Computed values

α-cristobalite SiO2(101) with a single-silanol density of 4.9 nm⁻², band of the symmetric Ru-C stretch of CH bonded to two C and Ru (one mode per cell) at the reacting site before the step O-Ru(C5H5)* + HCOOH → O-Ru(O2CH)* + CpH (earlier: RuCp2 binds at O-H and loses Cp as CpH), 1.6 nm² cell by PBEsol (remark: such values missed their lab check in r2SCAN+rVV10; less sure, as it couples to atoms that were held) -> harmonic wavenumber 439 cm-1
bare m-HfO2(-111), gain peak (mostly the umbrella of CH3 bonded to Si) in the infrared difference spectrum (after less before, reacting groups only, field normal to the surface, 20 cm-1 line width) of the step SiMe3Cl → SiMe3* + Cl*, 1.3 nm² cell by r2SCAN+rVV10 (remark: such values missed their lab check in r2SCAN+rVV10; the product may have lower forms) -> harmonic wavenumber 1269 cm-1
zinc-blende ZnS(110), with one H2S for each top Zn, a third of them split into SH and H, band of the symmetric C-H stretch of CH3 bonded to Si (3 modes per cell) at the reacting site after the step S-H* + SiMe3(NMe2) → S-SiMe3* + HNMe2, 1.2 nm² cell by r2SCAN+rVV10 (remark: the product may have lower forms) -> harmonic wavenumber (intensity-weighted mean) 3012 cm-1, anharmonic wavenumber (Morse estimate) 2885 cm-1, harmonic wavenumber with D in place of H 2164 cm-1
bare iridium (111) substrate, band of the twist of CH2 bonded to C and Ir (mixed with the wag of CH2 bonded to C and Ir; wag of CH2 bonded to two C; one mode per cell) at the reacting site after the step Ru(EtCp)2 → C14H17Ru* + H* (Ru(EtCp)2 dissociates at a C-H bond of an ethyl's CH3), 1.0 nm² cell by rev-vdW-DF2 (remark: such values missed their lab check in r2SCAN+rVV10; the product may have lower forms) -> harmonic wavenumber 1096 cm-1